* β-Si3N4(0001) surface terminated with 6.0 NH2 and 6.0 NH per nm², band of the antisymmetric N-H stretch of NH2 bonded to Si (one mode per cell) at the reacting site after the step Mo(CO)6 → Mo(CO)5* + CO, 1.5 nm² per periodic cell: rev-vdW-DF2 (remark: such values missed their lab check in r2SCAN+rVV10; the product may have lower forms) harmonic vibrational wavenumber ν̃ 3467 cm^-1
* hydroxylated (101) face of α-cristobalite SiO2 with 4.9 OH nm⁻² present as single silanols, band of the bend of OH bonded to Si (mixed with the motion of the slab's own bonds; the higher in wavenumber of 2 such; one mode per cell) at the reacting site before the step O-H* + SiH3(NiPr2) → O-SiH3* + HNiPr2, 1.6 nm² per periodic cell: r2SCAN+rVV10 (remark: such values missed their lab check in r2SCAN+rVV10) harmonic vibrational wavenumber ν̃ 981 cm^-1
* bare silicon (001) surface with a 2×1 reconstruction, band of the umbrella of SnH3 bonded to Si (one mode per cell) at the reacting site after the step SnH4(g) → SnH3* + H* (at the two atoms of one dimer (bare Si and bare Si)), 2.4 nm² per periodic cell: DFT-PBEsol (remark: the product may have lower forms) harmonic vibrational wavenumber ν̃ 616 cm^-1
* hydroxyl-terminated monoclinic HfO2(-111) with 2.3 terminal and 2.3 bridged OH per nm², band of the bend of OH bonded to Hf (mixed with the torsion of OH bonded to Hf; 2 modes per cell) at the reacting site before the step Mo(CO)6 → Mo(CO)5* + CO, 1.3 nm² per periodic cell: rev-vdW-DF2 (remark: such values missed their lab check in r2SCAN+rVV10; less sure, as it couples to atoms that were held) harmonic freq. (intensity-weighted avg.) 694 cm^-1
* bare germanium (001) surface with a 2×1 reconstruction, band of the bend of GeH bonded to three Ge (2 modes per cell) at the reacting site after the step Si2H6(g) → Si2H5* + H* (at neighbouring atoms of two dimers in one row (bare Ge and bare Ge)), 2.6 nm² per periodic cell: r2SCAN+rVV10 (remark: the product may have lower forms) harmonic freq. (intensity-weighted avg.) 558 cm^-1, harmonic wavenumber after deuteration (H → D) 398 cm^-1
* hydroxylated α-Al2O3(0001) surface with 15.3 bridging OH groups per nm², band of the antisymmetric C-H stretch of CH3 bonded to Si (6 modes per cell) at the reacting site after the step O-H* + SiMe3Cl → O-SiMe3* + HCl, 1.4 nm² per periodic cell: rev-vdW-DF2 (remark: such values missed their lab check in r2SCAN+rVV10; the product may have lower forms) harmonic freq. (intensity-weighted avg.) 2999 cm^-1
* gaseous SiFCl2, name: dichlorofluorosilyl radical: ωB97X-D3(BJ) harm. freq. (mode 1/6, ascending) 171 cm^-1, harm. freq. (mode 2/6, ascending) 232 cm^-1, harm. freq. (mode 3/6, ascending) 294 cm^-1, harm. freq. (mode 4/6, ascending) 524 cm^-1, harm. freq. (mode 5/6, ascending) 610 cm^-1, harm. freq. (mode 6/6, ascending) 902 cm^-1
* gaseous HfOBr, name: bromooxohafnium: ωB97X-D3(BJ) harm. freq. (mode 1/3, ascending) 143 cm^-1, harm. freq. (mode 2/3, ascending) 263 cm^-1, harm. freq. (mode 3/3, ascending) 976 cm^-1
* zincblende AlAs (No. 216), silicon–oxygen defect pair (Si_Al–O_As), charge +1, C3v symmetry, local vibrational mode: the highest of 5, 2-fold degenerate: PBEsol at r2SCAN's lattice harmonic wavenumber for a supercell of 64 lattice sites with single-k-point sampling 480 cm^-1
* cubic Y2O3 (Ia-3), Si on Y's site, charge -1, C1 symmetry, local vibrational mode: the 3rd highest of 3: HSE06 at r2SCAN's lattice (remark: its lab check passed, but had no case like this) ω_harm 710 cm^-1
* InGaZnO4 (No. 10), interstitial nitrogen atom (N_i), Ga and Zn ordered in rows, charge +3, C1 symmetry, local vibrational mode: the 2nd highest of 3 found about its light atoms, mainly a stretch of O-N: RPBE at r2SCAN's lattice (remark: its lab check passed, but had no case like this; further local modes may be missing) ω_harm 1144 cm^-1
* bixbyite In2O3 (Ia-3), interstitial F next to interstitial H, charge 0, C1 symmetry, local vibrational mode: the 3rd highest of 6, a bend or wag of H across its bond to O: DFT-r2SCAN ω_harm 946 cm^-1, ω_harm (¹⁶O→¹⁸O, one O at 0.98 Å from defect H) 944 cm^-1
* 4H-SiC (P63mc), Ti on Si's site next to interstitial N, 4H polytype, charge -1, Cs symmetry, local vibrational mode: the highest of 4, an asymmetric C-N-Si stretch: RPBE at r2SCAN's lattice ω_harm 1397 cm^-1
* wurtzite GaN (No. 186), lithium–lithium defect pair (Li_i–Li_Ga), charge -1, Cs symmetry, local vibrational mode: the 8th highest of 9 found about its light atoms, in a phonon gap: DFT-r2SCAN (remark: its lab check passed, but had no case like this; further local modes may be missing) ω_harm 365 cm^-1, harmonic wavenumber (⁶Li in place of ⁷Li at both of the defect's Li) 386 cm-1